First-principles data

Crystal	Symmetry	Case	Functional	Result
Sn₂SSe₂Te	P3m1, No. 156	-	DFT (LDA)	density of electronic states g(E) within roughly 0.2 eV on either side of the Fermi level 0.440 states/eV per atom
ordered Ge₀.₂₅Si₀.₇₅O₂	P2/m, No. 10	biaxially strained by +2% in the (001) plane	GLLB-SC	hole effective mass (harmonic mean over directions) 1.660 m_0